Relaxed structures from a DFT study of the Mo vacancy on Mo/Si-terminated C11b MoSi2(103)

They can include metastable forms and reference structures, such as a clean host or a free molecule. Learned potentials proposed many of the starting structures, and made any amorphous part.

A slab (Mo24Si50), relaxed in r2SCAN with the first 30 atoms held:
74
Lattice="8.0044 -6.1925 0 8.0044 6.1925 0 0 0 23" pbc="T T F"
Si 8.004 -4.507 6.524
Mo 3.202 -2.452 6.512
Mo 6.404 -2.452 6.512
Mo 9.605 -2.452 6.512
Mo 12.807 -2.452 6.512
Si 1.601 -0.398 6.5
Si 4.803 -0.398 6.5
Si 8.004 -0.398 6.5
Si 11.206 -0.398 6.5
Si 14.408 -0.398 6.5
Si 3.202 1.686 6.524
Si 6.404 1.686 6.524
Si 9.605 1.686 6.524
Si 12.807 1.686 6.524
Mo 8.004 3.74 6.512
Mo 6.404 -4.935 8.533
Mo 9.605 -4.935 8.533
Si 4.803 -2.881 8.521
Si 8.004 -2.881 8.521
Si 11.206 -2.881 8.521
Si 3.202 -0.797 8.545
Si 6.404 -0.797 8.545
Si 9.605 -0.797 8.545
Si 12.807 -0.797 8.545
Mo 4.803 1.257 8.533
Mo 8.004 1.257 8.533
Mo 11.206 1.257 8.533
Si 6.404 3.312 8.521
Si 9.605 3.312 8.521
Si 8.004 5.395 8.545
Mo 4.8 -1.212 10.538
Mo 11.209 -1.212 10.539
Si 8.004 -5.346 10.566
Si 6.404 -3.276 10.571
Si 9.604 -3.276 10.571
Mo 1.592 -1.206 10.56
Mo 8.004 -1.227 10.558
Mo 14.417 -1.206 10.56
Si 3.191 0.834 10.569
Si 6.402 0.836 10.558
Si 9.607 0.836 10.558
Si 12.818 0.834 10.569
Si 4.797 2.921 10.562
Si 8.004 2.907 10.565
Si 11.212 2.921 10.561
Si 8.004 4.524 12.51
Mo 4.802 -3.683 12.562
Mo 8.005 -3.697 12.633
Mo 11.207 -3.683 12.562
Si 3.214 -1.639 12.589
Si 6.375 -1.618 12.582
Si 9.634 -1.617 12.582
Si 12.795 -1.639 12.589
Si 4.795 0.432 12.592
Si 8.004 0.423 12.623
Si 11.214 0.432 12.593
Mo 6.406 2.523 12.579
Mo 9.603 2.523 12.578
Si 1.587 0.451 12.653
Si 14.422 0.451 12.654
Si 8.005 -1.918 14.493
Mo 3.205 -0.011 14.519
Mo 6.366 0.012 14.505
Mo 9.643 0.012 14.505
Mo 12.803 -0.011 14.519
Si 6.533 4.327 14.486
Si 9.476 4.327 14.486
Si 6.293 -4.152 14.617
Si 9.717 -4.151 14.617
Si 4.811 -2.016 14.601
Si 11.197 -2.016 14.6
Si 4.758 2.047 14.605
Si 11.251 2.048 14.606
Si 8.004 2.1 14.586

A slab (Mo24Si50), relaxed in r2SCAN with the first 30 atoms held:
74
Lattice="8.0044 -6.1925 0 8.0044 6.1925 0 0 0 23" pbc="T T F"
Si 8.004 -4.507 6.524
Mo 3.202 -2.452 6.512
Mo 6.404 -2.452 6.512
Mo 9.605 -2.452 6.512
Mo 12.807 -2.452 6.512
Si 1.601 -0.398 6.5
Si 4.803 -0.398 6.5
Si 8.004 -0.398 6.5
Si 11.206 -0.398 6.5
Si 14.408 -0.398 6.5
Si 3.202 1.686 6.524
Si 6.404 1.686 6.524
Si 9.605 1.686 6.524
Si 12.807 1.686 6.524
Mo 8.004 3.74 6.512
Mo 6.404 -4.935 8.533
Mo 9.605 -4.935 8.533
Si 4.803 -2.881 8.521
Si 8.004 -2.881 8.521
Si 11.206 -2.881 8.521
Si 3.202 -0.797 8.545
Si 6.404 -0.797 8.545
Si 9.605 -0.797 8.545
Si 12.807 -0.797 8.545
Mo 4.803 1.257 8.533
Mo 8.004 1.257 8.533
Mo 11.206 1.257 8.533
Si 6.404 3.312 8.521
Si 9.605 3.312 8.521
Si 8.004 5.395 8.545
Mo 4.796 -1.224 10.547
Mo 11.213 -1.212 10.547
Si 12.784 0.848 10.541
Si 3.217 0.854 10.537
Si 8.008 -5.347 10.553
Si 6.418 -3.283 10.59
Si 9.604 -3.277 10.573
Mo 1.592 -1.204 10.556
Mo 8.005 -1.223 10.553
Mo 14.418 -1.208 10.551
Si 6.408 0.838 10.561
Si 9.605 0.827 10.573
Si 4.791 2.915 10.581
Si 8.008 2.907 10.568
Si 11.204 2.925 10.575
Mo 11.236 -3.66 12.542
Si 1.699 0.537 12.525
Si 14.352 0.478 12.516
Mo 4.796 -3.68 12.623
Mo 7.966 -3.716 12.579
Si 9.592 -1.684 12.615
Si 3.131 -1.615 12.578
Si 6.395 -1.595 12.564
Si 12.867 -1.619 12.571
Si 4.784 0.437 12.593
Si 8.018 0.426 12.628
Si 11.2 0.406 12.624
Mo 6.413 2.512 12.598
Mo 9.595 2.502 12.59
Si 8 4.531 12.553
Si 8.044 -6.063 14.326
Si 4.789 -1.871 14.51
Si 11.242 -1.925 14.501
Mo 9.603 -0.068 14.53
Mo 3.073 -0.04 14.504
Mo 6.381 0.032 14.498
Mo 12.944 0.005 14.514
Si 7.912 -1.962 14.563
Si 4.674 1.968 14.639
Si 6.356 -4.015 14.666
Si 11.25 1.895 14.671
Si 8.011 2.15 14.662
Si 6.119 3.936 14.731
Si 9.974 3.898 14.763

A slab (Mo24Si50), relaxed in r2SCAN with the first 30 atoms held:
74
Lattice="8.0044 -6.1925 0 8.0044 6.1925 0 0 0 23" pbc="T T F"
Si 8.004 -4.507 6.524
Mo 3.202 -2.452 6.512
Mo 6.404 -2.452 6.512
Mo 9.605 -2.452 6.512
Mo 12.807 -2.452 6.512
Si 1.601 -0.398 6.5
Si 4.803 -0.398 6.5
Si 8.004 -0.398 6.5
Si 11.206 -0.398 6.5
Si 14.408 -0.398 6.5
Si 3.202 1.686 6.524
Si 6.404 1.686 6.524
Si 9.605 1.686 6.524
Si 12.807 1.686 6.524
Mo 8.004 3.74 6.512
Mo 6.404 -4.935 8.533
Mo 9.605 -4.935 8.533
Si 4.803 -2.881 8.521
Si 8.004 -2.881 8.521
Si 11.206 -2.881 8.521
Si 3.202 -0.797 8.545
Si 6.404 -0.797 8.545
Si 9.605 -0.797 8.545
Si 12.807 -0.797 8.545
Mo 4.803 1.257 8.533
Mo 8.004 1.257 8.533
Mo 11.206 1.257 8.533
Si 6.404 3.312 8.521
Si 9.605 3.312 8.521
Si 8.004 5.395 8.545
Mo 1.588 -1.208 10.549
Mo 4.799 -1.207 10.543
Si 3.215 0.846 10.532
Si 12.789 0.846 10.538
Si 7.998 -5.351 10.553
Si 6.401 -3.267 10.572
Si 9.597 -3.265 10.564
Mo 8.005 -1.231 10.562
Mo 11.219 -1.219 10.552
Mo 14.417 -1.202 10.559
Si 9.613 0.835 10.561
Si 6.404 0.851 10.576
Si 4.817 2.921 10.591
Si 8.003 2.892 10.584
Si 11.209 2.93 10.557
Si 1.658 0.456 12.513
Si 14.323 0.477 12.529
Mo 9.628 2.493 12.546
Mo 4.813 -3.652 12.566
Mo 11.176 -3.708 12.553
Si 12.869 -1.668 12.644
Si 3.144 -1.645 12.59
Si 6.397 -1.582 12.56
Si 9.648 -1.64 12.607
Si 4.759 0.431 12.608
Si 8.044 0.431 12.615
Si 11.23 0.411 12.597
Mo 6.414 2.462 12.594
Si 7.985 4.504 12.562
Mo 7.99 -3.721 12.662
Si 8.022 -6.068 14.334
Si 4.84 -1.851 14.535
Si 7.949 -1.924 14.537
Mo 3.082 -0.015 14.508
Mo 9.631 -0.045 14.514
Mo 6.391 0.107 14.479
Mo 12.869 0.065 14.499
Si 9.758 -4.005 14.643
Si 11.257 1.899 14.649
Si 6.219 -3.989 14.671
Si 11.388 -2.017 14.679
Si 4.615 2.034 14.672
Si 8.197 2.081 14.663
Si 9.921 3.83 14.852

A slab (Mo24Si50), relaxed in r2SCAN with the first 30 atoms held:
74
Lattice="8.0044 -6.1925 0 8.0044 6.1925 0 0 0 23" pbc="T T F"
Si 8.004 -4.507 6.524
Mo 3.202 -2.452 6.512
Mo 6.404 -2.452 6.512
Mo 9.605 -2.452 6.512
Mo 12.807 -2.452 6.512
Si 1.601 -0.398 6.5
Si 4.803 -0.398 6.5
Si 8.004 -0.398 6.5
Si 11.206 -0.398 6.5
Si 14.408 -0.398 6.5
Si 3.202 1.686 6.524
Si 6.404 1.686 6.524
Si 9.605 1.686 6.524
Si 12.807 1.686 6.524
Mo 8.004 3.74 6.512
Mo 6.404 -4.935 8.533
Mo 9.605 -4.935 8.533
Si 4.803 -2.881 8.521
Si 8.004 -2.881 8.521
Si 11.206 -2.881 8.521
Si 3.202 -0.797 8.545
Si 6.404 -0.797 8.545
Si 9.605 -0.797 8.545
Si 12.807 -0.797 8.545
Mo 4.803 1.257 8.533
Mo 8.004 1.257 8.533
Mo 11.206 1.257 8.533
Si 6.404 3.312 8.521
Si 9.605 3.312 8.521
Si 8.004 5.395 8.545
Mo 14.408 -1.208 10.511
Si 3.237 0.85 10.525
Si 9.57 0.85 10.525
Si 4.812 2.909 10.539
Si 7.996 2.909 10.54
Si 7.979 -5.343 10.565
Si 6.404 -3.275 10.598
Si 9.585 -3.278 10.585
Mo 1.576 -1.203 10.577
Mo 4.794 -1.229 10.566
Mo 8.013 -1.229 10.566
Mo 11.231 -1.202 10.577
Si 6.404 0.811 10.569
Si 12.832 0.85 10.565
Si 11.227 2.915 10.585
Si 12.894 -1.713 12.509
Si 1.702 0.509 12.47
Si 11.104 0.51 12.469
Mo 6.404 2.473 12.532
Si 7.917 4.481 12.513
Mo 8.056 -3.698 12.607
Mo 11.216 -3.666 12.582
Si 3.152 -1.597 12.598
Si 9.654 -1.597 12.598
Si 4.817 0.414 12.634
Si 7.991 0.414 12.634
Mo 9.596 2.527 12.581
Mo 12.755 2.495 12.607
Si 6.404 -1.685 12.664
Si 14.406 0.513 12.673
Si 8.287 -5.865 14.458
Mo 3.067 0.089 14.496
Mo 9.741 0.088 14.495
Si 12.518 0.331 14.461
Mo 6.395 4.816 14.495
Si 11.37 -1.971 14.642
Si 4.72 -1.865 14.575
Si 8.088 -1.867 14.576
Mo 6.404 -0.017 14.551
Si 4.88 2.161 14.596
Si 7.931 2.16 14.597
Si 9.448 4.218 14.646
Si 9.701 -3.871 14.671
Si 11.11 2.322 14.67

A slab (Mo24Si50), relaxed in r2SCAN with the first 30 atoms held:
74
Lattice="8.0044 -6.1925 0 8.0044 6.1925 0 0 0 23" pbc="T T F"
Si 8.004 -4.507 6.524
Mo 3.202 -2.452 6.512
Mo 6.404 -2.452 6.512
Mo 9.605 -2.452 6.512
Mo 12.807 -2.452 6.512
Si 1.601 -0.398 6.5
Si 4.803 -0.398 6.5
Si 8.004 -0.398 6.5
Si 11.206 -0.398 6.5
Si 14.408 -0.398 6.5
Si 3.202 1.686 6.524
Si 6.404 1.686 6.524
Si 9.605 1.686 6.524
Si 12.807 1.686 6.524
Mo 8.004 3.74 6.512
Mo 6.404 -4.935 8.533
Mo 9.605 -4.935 8.533
Si 4.803 -2.881 8.521
Si 8.004 -2.881 8.521
Si 11.206 -2.881 8.521
Si 3.202 -0.797 8.545
Si 6.404 -0.797 8.545
Si 9.605 -0.797 8.545
Si 12.807 -0.797 8.545
Mo 4.803 1.257 8.533
Mo 8.004 1.257 8.533
Mo 11.206 1.257 8.533
Si 6.404 3.312 8.521
Si 9.605 3.312 8.521
Si 8.004 5.395 8.545
Mo 14.406 -1.211 10.5
Si 3.241 0.853 10.524
Si 4.806 2.913 10.543
Si 8.005 2.907 10.539
Si 7.992 -5.348 10.558
Si 6.406 -3.277 10.605
Si 9.587 -3.272 10.587
Mo 1.581 -1.194 10.565
Mo 4.797 -1.228 10.564
Mo 8.01 -1.236 10.567
Mo 11.223 -1.202 10.587
Si 6.403 0.824 10.562
Si 9.597 0.839 10.559
Si 12.794 0.855 10.562
Si 11.214 2.921 10.576
Si 12.892 -1.713 12.503
Si 14.363 0.412 12.504
Si 1.709 0.514 12.453
Mo 6.412 2.494 12.527
Mo 9.604 2.537 12.547
Mo 4.778 -3.68 12.644
Mo 11.201 -3.653 12.576
Si 3.154 -1.594 12.58
Si 6.422 -1.644 12.639
Si 9.621 -1.609 12.625
Si 4.814 0.439 12.634
Si 7.987 0.44 12.605
Si 11.136 0.501 12.598
Si 7.958 4.472 12.551
Mo 8.011 -3.74 12.672
Si 0.396 0.264 14.421
Si 4.762 -1.82 14.53
Mo 6.417 0.012 14.526
Mo 3.063 0.097 14.505
Mo 9.588 0.086 14.508
Mo 6.366 4.858 14.474
Si 8.036 -1.931 14.611
Si 11.549 -1.68 14.555
Si 11.166 2.025 14.608
Si 4.877 2.207 14.593
Si 7.985 2.229 14.601
Si 9.779 -3.784 14.682
Si 14.086 1.285 14.666
Si 9.788 4.052 14.719

A slab (Mo24Si50), relaxed in r2SCAN with the first 30 atoms held:
74
Lattice="8.0044 -6.1925 0 8.0044 6.1925 0 0 0 23" pbc="T T F"
Si 8.004 -4.507 6.524
Mo 3.202 -2.452 6.512
Mo 6.404 -2.452 6.512
Mo 9.605 -2.452 6.512
Mo 12.807 -2.452 6.512
Si 1.601 -0.398 6.5
Si 4.803 -0.398 6.5
Si 8.004 -0.398 6.5
Si 11.206 -0.398 6.5
Si 14.408 -0.398 6.5
Si 3.202 1.686 6.524
Si 6.404 1.686 6.524
Si 9.605 1.686 6.524
Si 12.807 1.686 6.524
Mo 8.004 3.74 6.512
Mo 6.404 -4.935 8.533
Mo 9.605 -4.935 8.533
Si 4.803 -2.881 8.521
Si 8.004 -2.881 8.521
Si 11.206 -2.881 8.521
Si 3.202 -0.797 8.545
Si 6.404 -0.797 8.545
Si 9.605 -0.797 8.545
Si 12.807 -0.797 8.545
Mo 4.803 1.257 8.533
Mo 8.004 1.257 8.533
Mo 11.206 1.257 8.533
Si 6.404 3.312 8.521
Si 9.605 3.312 8.521
Si 8.004 5.395 8.545
Mo 1.601 -1.226 10.479
Si 8.006 -5.338 10.553
Si 6.401 -3.27 10.567
Si 9.605 -3.256 10.555
Mo 4.767 -1.208 10.584
Mo 7.991 -1.215 10.561
Mo 11.219 -1.215 10.561
Mo 14.443 -1.208 10.584
Si 6.404 0.836 10.575
Si 9.605 0.826 10.586
Si 12.807 0.836 10.575
Si 3.2 0.855 10.553
Si 4.805 2.922 10.567
Si 8.01 2.888 10.58
Si 11.201 2.888 10.581
Si 1.601 0.483 12.441
Si 3.082 -1.686 12.522
Si 8.123 4.506 12.521
Mo 4.795 -3.673 12.57
Mo 8.002 -3.663 12.557
Mo 11.208 -3.662 12.557
Si 6.345 -1.648 12.626
Si 9.605 -1.636 12.644
Si 12.866 -1.647 12.626
Si 4.828 0.482 12.575
Si 14.383 0.482 12.575
Mo 6.411 2.519 12.57
Mo 9.605 2.496 12.625
Si 7.997 0.4 12.662
Si 11.214 0.4 12.662
Mo 1.598 -0.971 14.449
Si 9.607 -4.577 14.494
Mo 6.277 -0.051 14.539
Mo 12.934 -0.051 14.539
Si 6.492 -4.233 14.552
Si 7.933 -1.97 14.575
Si 11.278 -1.969 14.575
Si 4.308 -1.827 14.571
Mo 9.605 0.012 14.568
Si 4.714 1.959 14.552
Si 6.899 4.364 14.572
Si 7.643 1.932 14.702
Si 11.569 1.932 14.702
Si 9.606 2.93 15.348
